Simulation summary

- RhCo$_{4}$Al$_{5}$ (space group P4/mmm, No. 123), Ni atom occupying a Rh lattice site (Ni$_{Rh}$), 1 in 4: PBEsol substitution energy 0.91 eV
- ε-InSe (space group P-6m2), Sn substituting for Se (site 1 of 2), 1 in 16: r²SCAN+D3(BJ) (remark: doubtful) substitution energy 3.02 eV
- HfAg3S4 (space group P-43m), Sc substituting for Hf, 1 in 4: r²SCAN+SOC (remark: doubtful: it includes the strain energy of another functional's geometry) substitution energy 1.14 eV
- Sr$_{3}$MgIn (space group C2/c, No. 15), Si atom occupying an In lattice site (Si$_{In}$), 1 in 6: r²SCAN substitution energy 0.54 eV
- LaAuS$_{2}$ (space group Pbcm, No. 57), P atom occupying a S lattice site (P$_{S}$) (5-fold site), 1 in 16: MACE-MPA-0 (machine-learned potential) substitution energy 1.75 eV
- LaCu$_{2}$Bi$_{2}$S$_{2}$O$_{4}$ (space group C2/m, No. 12), B atom occupying a S lattice site (B$_{S}$), 1 in 8: PET-OMAD-S (machine-learned potential) (remark: doubtful: it includes the strain energy of another functional's geometry) substitution energy 2.46 eV
- RbSb (space group P2$_{1}$/c, No. 14), Bi atom occupying a Sb lattice site (Bi$_{Sb}$) (8-fold site), 1 in 16: HSE06 substitution energy 0.20 eV
- HfP$_{2}$S$_{6}$ (space group Fdd2, No. 43), Ge atom occupying a P lattice site (Ge$_{P}$), 1 in 8: MS0 (remark: doubtful: it includes the strain energy of another functional's geometry) substitution energy 1.50 eV
- Zr$_{2}$TiGeO$_{8}$ (space group C222, No. 21), Nb atom occupying a Ti lattice site (Nb$_{Ti}$), 1 in 4: PBEsol substitution energy 1.90 eV
- Hf$_{3}$Si (space group Pm-3n, No. 223), Sc atom occupying a Hf lattice site (Sc$_{Hf}$), 1 in 24: PBEsol substitution energy -0.06 eV
- ZrTiNb$_{2}$N$_{4}$ (space group P3m1, No. 156), O atom occupying a N lattice site (O$_{N}$) (next to 3 Nb and 3 Ti), 1 in 16: PBEsol substitution energy -1.43 eV
- In$_{7}$GaAs$_{5}$Sb$_{3}$ (space group Pm, No. 6), Ge atom occupying an As lattice site (Ge$_{As}$) (site 4 of 5), 1 in 10: PET-MAD-S 1.6 (machine-learned potential) substitution energy 1.08 eV
- MgZrCo$_{4}$ (space group F-43m, No. 216), In atom occupying a Mg lattice site (In$_{Mg}$), 1 in 4: r²SCAN+rVV10 (remark: doubtful: it includes the strain energy of another functional's geometry) substitution energy -0.28 eV
- PtCuTe$_{4}$ (space group P2/m, No. 10), Ag atom occupying a Cu lattice site (Ag$_{Cu}$), 1 in 8: HSE06 substitution energy 0.13 eV
- LiCa$_{2}$NSe (space group P4/mmm, No. 123), C atom occupying a N lattice site (C$_{N}$), 1 in 8: r²SCAN+rVV10 (remark: doubtful: it includes the strain energy of another functional's geometry) substitution energy 4.10 eV
- layered hexagonal MgMoN$_{2}$, Zr atom occupying a Mo lattice site (Zr$_{Mo}$), 1 in 8: HSE06 (remark: doubtful: it includes the strain energy of another functional's geometry) substitution energy 0.15 eV
- Au$_{3}$Cu (space group Pm-3m, No. 221), Cr atom occupying an Au lattice site (Cr$_{Au}$), 1 in 24: r²SCAN+rVV10 (remark: doubtful: it includes the strain energy of another functional's geometry) substitution energy -0.09 eV
- tetragonal yttrium disilicide, Sc atom occupying an Y lattice site (Sc$_{Y}$), 1 in 10: HSE06 (remark: doubtful: it includes the strain energy of another functional's geometry) substitution energy 0.62 eV
- rock-salt CaO (space group Fm-3m), H substituting for O, 1 in 27: r²SCAN substitution energy 6.66 eV
- ZrSnS4, Ga substituting for Sn in a sheet, 1 in 6: r²SCAN substitution energy 0.78 eV
- Zr$_{3}$GeO$_{8}$ (space group I-42m, No. 121), Pd atom occupying a Ge lattice site (Pd$_{Ge}$), 1 in 4: PBEsol substitution energy 6.06 eV
- WCo3Ni4 (space group I4/mmm), Mn substituting for Co (next to 4 Co and 8 Ni), 1 in 12: r²SCAN+rVV10 (remark: doubtful: it includes the strain energy of another functional's geometry) substitution energy -0.59 eV
- rutile vanadium dioxide (space group P4$_{2}$/mnm, No. 136), La atom occupying a vanadium lattice site (La$_{V}$), 1 in 8: PBEsol substitution energy -0.59 eV
- chalcopyrite copper indium telluride, Si atom occupying a Cu lattice site (Si$_{Cu}$), 1 in 8: HSE06 (remark: doubtful: it includes the strain energy of another functional's geometry) substitution energy 3.46 eV
- Mo3Ir (space group Pm-3n), Pd substituting for Ir, 1 in 8: LDA (remark: doubtful: it includes the strain energy of another functional's geometry) substitution energy 0.64 eV
- W$_{3}$SnS$_{4}$Se$_{4}$ (space group Pm, No. 6), P atom occupying a S lattice site (P$_{S}$) (site 1 of 4), 1 in 8: rVV10 substitution energy 1.52 eV
- In3Ga3Al2P8 (space group P222), Zn substituting for Al, 1 in 4: r²SCAN substitution energy 1.49 eV
- Sr$_{2}$SnO$_{2}$S$_{2}$ (space group C2/m, No. 12), Br atom occupying a S lattice site (Br$_{S}$), 1 in 8: r²SCAN substitution energy 0.92 eV
- Y4FeGe8 (space group Pmm2), Ga substituting for Ge (site 1 of 8), 1 in 16: r²SCAN substitution energy 0.11 eV
- Mn5Si3-type Y$_{5}$Si$_{3}$, Ag atom occupying an Y lattice site (Ag$_{Y}$) (8-fold site), 1 in 30: SevenNet-l3i5 (machine-learned potential) substitution energy 1.63 eV
- cotunnite hafnium oxide, Cu atom occupying a Hf lattice site (Cu$_{Hf}$), 1 in 16: PBEsol substitution energy 11.41 eV
- In$_{3}$Al$_{4}$As$_{4}$Sb$_{3}$ (space group Cm, No. 8), Ge atom occupying an Al lattice site (Ge$_{Al}$) (site 4 of 4), 1 in 12: r²SCAN+SOC (remark: doubtful: it includes the strain energy of another functional's geometry) substitution energy 1.34 eV